Calculations on a surface N atom (bonded to 2 H and 2 Si; donating 2 H bonds to O; 1.3 Å below the adsorbate-free surface's top heavy atom) beside intact adsorbed AlCl3 on (0001) surface of β-Si₃N₄ with OH and NH coverages of 6.0 and 6.0 nm⁻² (surface concentration Γ = 0.67 nm⁻²) with r²SCAN+rVV10 (remark: the surface is metastable, as it has a lower form; a bond of the surface opens) yield a shortest N–H bond length of 1.03 Å, a distance from N to its farthest bonded H neighbor of 1.04 Å, a shortest N–Si bond length of 1.82 Å, a distance from N to its farthest bonded Si neighbor of 1.83 Å and a shortest H···O distance as hydrogen-bond donor of 1.77 Å.
With rev-vdW-DF2, we obtain for the reaction Ru(cod)(CO)3* → Ru(CO)3* + cod* on Ru(0001) precovered with 7.5 NH per nm² (1.59 nm² cell, cod: 1,5-cyclooctadiene) (remark: this method missed its lab check on clean surfaces' barriers; the layer has a lower arrangement that the search missed; only an estimate, as no saddle converged) an apparent activation energy relative to the gas-phase reactant of -0.92 eV and a coverage-induced shift of the transition-state energy from its clean-surface value, both relative to the gas phase of 0.99 eV.